Computed values

Within PET-OMAD-S (machine-learned potential), InGa2Sn3 [I-4m2] (remark: doubtful: the cell and its end members may not have kept one structure) is found to have a mixing enthalpy with respect to I-4m2 GaSn and I-4m2 InSn of 12.3 meV/atom.